{"compound": "CaY3O2N2", "space_group": "I4/mmm", "method": "r²SCAN", "magnetic moment [μB per atom]": 0.0}
{"compound": "NbSI3", "space_group": "C2", "method": "r2SCAN+rVV10", "magnetic moment [μB per atom]": 0.0}
{"compound": "Hf6Al2O", "space_group": "Fm-3m", "method": "r²SCAN", "magnetic moment [μB per atom]": 0.0}
{"compound": "GeNbCl6F2", "space_group": "C2/m", "method": "r2SCAN+rVV10", "magnetic moment [μB per atom]": 0.0}
{"compound": "LaGaN2", "space_group": "P2_1/c", "method": "r²SCAN", "magnetic moment [μB per atom]": 0.0}
{"compound": "RuOsBe2Ge2", "space_group": "P4mm", "method": "r²SCAN", "magnetic moment [μB per atom]": 0.0}
{"compound": "Li5AsO5", "space_group": "C2/m", "method": "r²SCAN", "magnetic moment [μB per atom]": 0.0}
{"compound": "MnSiN2", "space_group": "I-42d", "method": "r²SCAN", "magnetic moment [μB per atom]": 0.0}